rev-vdW-DF2//r2SCAN+rVV10 gives the reaction SiHSiH3(g) + H* → SiH2(SiH3)* (insertion in a surface bond) at a surface Si atom on Si(110) surface with H termination (1.25 nm² cell) (remark: not checked against measurements; a structure isn't fully relaxed) a reaction energy from separated reactants to product of -2.68 eV.